First-principles data

Within HSE06 on r2SCAN+rVV10 geometries, perovskite SrZrO₃ with 1 Sr substituting for Zr and 1 O vacancy per 8 formula units (most stable of the configurations tested, unstressed, P1 space group) (remark: not checked against measurements) is found to have a calculated band gap of 4.11 eV.

Within r2SCAN+rVV10, ZB ZnO containing 4.17% lithium and 4.17% aluminum (cation basis) (fully relaxed, single Zn₄₄Li₂Al₂O₄₈ SQS) (remark: the same calculation in HSE06 missed its lab check) is found to have a calculated band gap (counting any defect levels) of 1.14 eV.

ZrO₂:La (Pca2₁, 6.25% cation-site substitution, 1.56% of O sites vacant for charge balance) (epitaxially strained to the (001) plane of the polar phase at +2% biaxial strain, in its own lowest-energy orientation, single Zr₃₀La₂O₆₃ SQS) was studied in DFT (LDA) (remark: not checked against measurements), where its calculated band gap (counting any defect levels) equals 3.41 eV.

Within HSE06 on r2SCAN+rVV10 geometries, GaN in the flat-layer P6_3/mmc-type hexagonal structure (planarity imposed), with Ca on 16.7% and Hf on 16.7% of cation sites (on a wurtzite-phase (0001) template at 0% epitaxial strain, single quasirandom Ga₃₂Ca₈Hf₈N₄₈ supercell) (remark: this method missed its lab check) is found to have a calculated band gap (counting any defect levels) of 2.71 eV.